With PBE+D3+U, we obtain for TmHg [Pm-3m] (remark: doubtful: the average over energy may be far from the value at the Fermi level itself, and can even change the other way) a mean density of states in a window of roughly ±0.2 eV centred on EF of 3.979 states/eV per atom, a Fermi velocity averaged over the Fermi surface of 1.081 10⁵ m/s and a spin polarization near the Fermi level of -87.11 %.
Calculations on TiSi3O8 [C2/m] (+2.25% biaxial strain in the (010) plane) with hybrid DFT (HSE06) yield a computed lowest direct bandgap of 3.657 eV.